First-principles data

Q: What does BEEF-vdW on rescaled rev-vdW-DF2 geometries give for a layer of atomic F on the Rh(100) surface (10.4 × 10¹⁴ F atoms/cm²) (remark: the same calculation in rev-vdW-DF2 missed its lab check on pure metals)?
A: The mean adsorption energy per F atom (F taken from gaseous HF minus ½ H2, negative if exothermic) is 0.08 eV.